Computed values

## 3C-silicon carbide in F4̄3m, cubic, I_C defect, q = +3
DFT (PBEsol) results
remark: from a small supercell, whose images affect the defect strongly
diagonal element of the isotropic on-site force-constant matrix of I: 19.0 eV/Å²